Simulation summary

r²SCAN+rVV10 on rescaled r²SCAN geometries predicts that O bound to the C vacancy in Ti2CN (space group I41/amd) (remark: not checked against measurements; the lowest interstitial has a host atom off its site, which may take a high barrier to reach; in the undisturbed crystal it would dissolve less, bind to vacancies much more strongly and perhaps move faster; the lone vacancy reconstructs, with one N atom moved from its own site to a site of C) has a common logarithm of the vacancy content per matrix atom that puts half of the O in O–vacancy complexes at 100 °C of -77.6, a common logarithm of the vacancy content per matrix atom that puts half of the O in O–vacancy complexes at 400 °C of -42.9 and a common logarithm of the vacancy content per matrix atom that puts half of the O in O–vacancy complexes at 800 °C of -26.8.